DFT results

In experiments on MgS (B1, Fm-3m), the refractive index is 2.271 (at 589 nm). In experiments on MgS (rock-salt, Fm-3m), the electronic permittivity is 5.11. r²SCAN gives MgS (F-43m) an electronic permittivity of 3.76, an ionic permittivity of 2.49, a refractive index of 1.94, a birefringence of 0.000, a reflectance below the gap of 0.102 and an electronic polarisability of 5.19 Å³ per formula unit.
r²SCAN predicts that rock salt gadolinium phosphide has a mean phonon frequency (Gd) of 111 cm-1 and a mean phonon frequency (P) of 250 cm-1.
r²SCAN gives V5B6 (#65) a resistivity at 300 K (a) of 12 μΩ cm, a resistivity at 300 K (b) of 11 μΩ cm and a resistivity at 300 K (c) of 16 μΩ cm.
r2SCAN+rVV10 predicts that 2H-molybdenum ditelluride (#194) has a specific heat at 300 K of 0.202 J/(g K).
r²SCAN predicts that GaZnCuSe3 (#8) (temperature: 600 K) has a lattice thermal conductivity (a) of 3.5 W/(m K), a lattice thermal conductivity (b) of 3.8 W/(m K) and a lattice thermal conductivity (c) of 3.3 W/(m K).
r2SCAN + spin-orbit coupling gives holes in Cd2Sn2SbP3 (C2) (remark: The undoped crystal's own electrons and holes change the coefficient by 10 μV/K or more up to 10¹⁸ per cm³ at 600 K and up to 10¹⁹ at 900 K, and the second set's often at heavier doping and lower temperature too. Those values, of which some even have their sign reversed, hang on the gap, and on giving electrons and holes the same relaxation time. r2SCAN usually makes a gap too narrow. HSE06 gives these bands a gap of 0.79 eV) a Seebeck coefficient at 900 K (doping 1e+18 per cm³) of -40 μV/K, a Seebeck coefficient at 900 K (doping 1e+19 per cm³) of 410 μV/K, a Seebeck coefficient at 900 K (doping 1e+20 per cm³) of 271 μV/K and a Seebeck coefficient at 900 K (doping 1e+21 per cm³) of 122 μV/K.
r2SCAN+rVV10 gives Th3P4-type Nd3Te4 a vibrational free energy (50 K) of 15 meV/atom, a vibrational free energy (100 K) of 7 meV/atom, a vibrational free energy (200 K) of -24 meV/atom, a vibrational free energy (298 K) of -68 meV/atom, a vibrational free energy (600 K) of -246 meV/atom and a vibrational free energy (1000 K) of -543 meV/atom.
HSE06 + spin-orbit coupling predicts that p-type carriers in Bi2Ge3O9 (#176) has a Seebeck coefficient at 600 K (doping 1e+18 per cm³) of 646 μV/K, a Seebeck coefficient at 600 K (doping 1e+19 per cm³) of 448 μV/K, a Seebeck coefficient at 600 K (doping 1e+20 per cm³) of 255 μV/K and a Seebeck coefficient at 600 K (doping 1e+21 per cm³) of 93 μV/K.
r²SCAN predicts that V 2p core electrons in vanadium aluminum carbide MAX phase (reference: vanadium, in space group 229) has a binding energy from the Fermi level of 512.92 eV, a binding energy shift of 0.82 eV, an initial state part of the shift of 0.81 eV and a screening part of the shift of 0.01 eV.
r²SCAN gives VZn2BiO6 (#2) (remark: without LO-TO splitting) a highest zone-center phonon of 878 cm⁻¹.
r²SCAN predicts that CuY3GeS7 (#173) (temperature: 600 K) has a lattice thermal conductivity within one 100 nm grain (a) of 0.90 W/(m K), a lattice thermal conductivity within one 100 nm grain (b) of 0.90 W/(m K) and a lattice thermal conductivity within one 100 nm grain (c) of 1.1 W/(m K).
r²SCAN predicts that In4CuSbS8 (#160) has a volume of 23 Å³ per atom.